Computed values

According to DFT (r2SCAN), In4As3P [P-43m] has a shear modulus μ of 30 GPa and an elastic modulus of 77 GPa.
According to the Bethe-Salpeter equation (on r2SCAN's bands, from HSE06's gap), rock-salt strontium monoxide (gap: HSE06) has an excitation energy of the lowest bright exciton (using the HSE06 band gap) of 4.38 eV.
At the r2SCAN+rVV10 level, Pm$_2$TlTe [Cmcm, No. 63] shows an atomic volume of 30 Å^3/atom.
According to DFT (r2SCAN), a ZnMnSi$_2$O$_6$(110) slab [C2/c, No. 15] has a surface energy γ of 0.9 J/m2.
According to RPBE, the (001) surface of Mn3Co4Ga [I4/mmm] has a DFT (RPBE) adsorption energy for N* of -1.07 eV.
At the DFT (r2SCAN) level, Be at an interstitial site (Be$_{\mathrm{i}}$) in Sc$_2$NiAl$_8$ [P4/mmm, No. 123] shows an E$_{bind}$ (single Be interstitial) of -1.26 eV, a V(host + one Be atom) − V(host) of 3.3 Å3 and a Δμ$_{tot}$ of the cell upon incorporation of a single Be atom of 0.00 μ_B.
According to DFT (r2SCAN), a Sc$_{17}$VB$_{36}$(01$\bar{1}$2) slab [R$\bar{3}$m, No. 166] has a surface energy γ of 2.5 J/m2.
At the the study of adsorption in HSE06 (starting from r2SCAN's structures) level, a Zr$_5$Sn$_3$S(11$\bar{2}$2) slab [P6$_3$/mcm, No. 193] shows a ΔE_H* (HSE06) of -1.22 eV, a ΔE_N* (HSE06) of -2.43 eV and a HSE06 adsorption energy of H relative to that of N of 1.22 eV.
At the DFT (r2SCAN) level, Sr$_{16}$Al$_{24}$O$_{48}$Se$_3$S [F$\bar{4}$3m, No. 216] shows a net magnetic moment μ of 0.0 μB/atom.
According to DFT (PBEsol), a B20 chromium monogermanide(210) slab [P2$_1$3, No. 198] has a surface energy γ of 1.9 J/m2.
At the hybrid DFT (HSE06) level, Lu$_{15}$BiZr$_{16}$O$_{56}$ [C2, No. 5] shows a calculated band gap including spin-orbit coupling of 4.42 eV.
According to DFT (r2SCAN), the (100) surface of Mn3Al [Fm-3m] has a surface energy γ of 1.7 J/m2.
According to DFT (r2SCAN), a Na$_4$Sn$_3$S$_8$(010) slab [C2/c, No. 15] has a surface energy γ of 0.3 J/m2.
According to the Bethe-Salpeter equation (on r2SCAN's bands, from HSE06's gap), monoclinic indium orthoniobate (gap: HSE06) has an excitation energy of the lowest bright exciton (using the HSE06 band gap) of 4.29 eV.
At the DFT (r2SCAN) level, a LiCa$_7$V$_8$O$_{16}$(010) slab [C2/m, No. 12] shows a work function φ of 1.9 eV.
At the DFT (PBEsol) level, Ta3Si [P42/n] shows an atomic volume of 17 Å^3/atom.
According to hybrid DFT (HSE06), Cd4TeSe3 [P-43m] has a calculated E$_{gap}$ of 1.4 eV.
According to DFT (r2SCAN), La$_3$NiPt [P2$_1$/m, No. 11] has an atomic volume of 27 Å^3/atom.
At the DFT (r2SCAN) level, FeCo$_2$Al$_2$ [I4/mmm, No. 139] shows a shear modulus μ of 99 GPa and an elastic modulus of 247 GPa.
According to the study of adsorption in HSE06 (starting from r2SCAN's structures), a CaPd$_2$Au$_4$(112) slab [I4/mmm, No. 139] has a ΔE_O* (HSE06) of 1.65 eV.
At the r2SCAN+rVV10 level, TlLaTe4 [P4/nbm] shows an atomic volume of 35 Å^3/atom.
At the evGW0 level, α-strontium carbodiimide shows a calculated E$_{gap}$ of 6.3 eV.
At the DFT (r2SCAN) level, a neutral O vacancy (VO) in Y$_2$Ti$_3$O$_9$ [Pnma, No. 62] (O-rich conditions) shows a defect formation enthalpy ΔH$_f$ of 5.2 eV.
According to DFT (r2SCAN), a neutral N vacancy (VN) in Zr$_4$GaN$_2$ [P6$_3$/mmc, No. 194] (N-rich conditions) has a defect formation enthalpy ΔH$_f$ of 4.4 eV.
At the DFT (r2SCAN) level, LaPdTl [P-62m] shows a bulk modulus K of 79 GPa.
At the r2SCAN+rVV10 level, Sc$_5$NS$_4$ [Immm, No. 71] shows a shear modulus μ of 75 GPa and an elastic modulus of 186 GPa.
At the DFT (r2SCAN) level, a NiPdTe(001) slab [P4/nmm, No. 129] (remark: on (001), O next to Pd and Te, H to Pd) shows an E$_{FS}$(H$_2$O dissociation, adjacent fragments, r²SCAN) of 1.43 eV.
According to DFT (r2SCAN), BiTiNbO6 [Pna21] has an E$_{ST}$ (electron) of 0.27 eV, a self-trapped electron level depth of 1.04 eV and a depth of the small electron polaron state localised on titanium of 1.04 eV.
At the DFT (r2SCAN) level, Zr$_4$PdCd [P4/mmm, No. 123] shows a shear modulus μ of 40 GPa and an elastic modulus of 107 GPa.
At the DFT (r2SCAN) level, the (112) surface of LaPt2Si2 [P4/nmm] shows a work function φ of 3.8 eV.
According to r2SCAN+rVV10, a Ta$_2$Pt$_3$S$_8$(120) slab [Pbam, No. 55] (remark: may be polar) has a surface energy γ of 0.5 J/m2.
According to DFT (r2SCAN), Li$_2$Ta$_4$O$_{11}$ [R$\bar{3}$c, No. 167] has an atomic volume of 12 Å^3/atom.